First-principles data

Compound  Symmetry  Method  Enthalpy of formation [eV per atom]
GaBSbP  I212121  PET-OMat-S (machine-learned potential)  0.06